Simulation summary

formula; system; theory; remark; log10 of the uptake rate on TiN(100) over that on Al2O3 at 150 °C; log10 of the uptake rate on TiN(100) over that on Al2O3 at 250 °C; log10 of the uptake rate on TiN(100) over that on Al2O3 at 350 °C
bare TiN(100) versus amorphous Al2O3 with 7.2 OH per nm²; initial uptake of tricarbonyl(cycloheptatriene)molybdenum with no inhibitor, precursor at 10 Pa; transition-state theory on optB88-vdW//r2SCAN+rVV10 (no better than guessing on published processes); "r2SCAN+rVV10 missed its lab check on sticking probabilities; first steps on ideal surfaces, not a film's selectivity; one patch of a glass that a learned potential made; the slab has a lower form; this approach missed its lab check on selectivity; uptake on TiN(100) may be too high"; 9.0; 8.4; 7.3